DFT results

We ran B3LYP-D4/C-PCM with no outer waters on aqueous [MoF5(OH)]²⁻ (octahedral, triplet) and found that its shortest bond distance d(Mo–F) is 1.969 Å, its max. Mo-F bond distance is 2.026 Å and its molybdenum–hydroxide bond length is 1.944 Å. We ran B3LYP-D4/C-PCM with no outer waters on aqueous [MoF2(OH)2(H2O)2] (distorted octahedral, triplet) and found that its shortest bond distance d(Mo–F) is 1.961 Å, its max. Mo-F bond distance is 1.978 Å, its d_min(Mo–OH) is 1.906 Å, its Mo–OH bond length (max) is 1.927 Å, its distance from Mo to the nearest coordinated water oxygen is 2.194 Å and its greatest molybdenum–oxygen bond length to an aqua ligand is 2.291 Å. When aqueous [MoO2F4]²⁻ (octahedral, singlet) is calculated with B3LYP-D4/C-PCM with no outer waters, the shortest bond distance d(Mo–F) is 1.948 Å, the max. Mo-F bond distance is 2.056 Å and the Mo–O_oxo distance is 1.720 Å.